Calculated properties

anatase TiO₂ (101) (bulk I41/amd, free-standing slab, 4 cation layers) (2×1 cell, with 4 H2O taken up on each face per 39 Å² cell) was studied in LDA on r²SCAN+rVV10 geometries (remark: not checked against measurements; these methods wrongly put other TiO2 phases below rutile), where its energy relative to the bulk rutile (P42/mnm) phase and free H2O at 0 K equals -400.3 meV per cation and its energy of the crystal that it was cut from relative to the bulk rutile (P42/mnm) phase equals -35.8 meV per cation.
Y substitutional at the Te site of freestanding single-layer 2H-MoTe₂ was studied in rev-vdW-DF2, where its most stable charge with Fermi level in mid gap equals 0.00 e.
Vacancy-mediated migration of Co in WSi₂ (No. 139) (on Si's site, paired with a vacancy of Si) was studied in r2SCAN meta-GGA (remark: not checked against measurements; may not be converged with the cell's size; the lone guest isn't fully relaxed), where its solute-vacancy binding energy (positive if they attract) equals -0.24 eV.
Within CCSD(T)//ωB97X-D3(BJ), gaseous Ti(OMe)2 (name: dimethoxotitanium) (remark: not checked against measurements) is found to have a vertical ionization energy of 6.58 eV, an adiabatic ionization energy of 6.37 eV, a vertical electron affinity of 0.53 eV, an adiabatic electron affinity of 0.57 eV and an anion vertical detachment energy of 0.59 eV.